Calculated properties

crystal & case & method & remark & energy relative to AbA BaB stacking [meV per unit cell] & interlayer separation measured between the facing planes of atoms [angstrom] & electrostatic potential offset between vacuum plateaus (top minus bottom) [mV] & interlayer shear mode of rigid layers [cm-1] & rigid-layer LBM frequency [cm-1] \\
\hline
bilayer of H-MoSeTe (Se-Mo-Te from the bottom) in AbA CbC stacking & sites lettered from the bottom, anions in capitals & DFT (LDA) & not checked against measurements & 45.46 & 3.330 & 1198.6 & 10.8 & 23.4 \\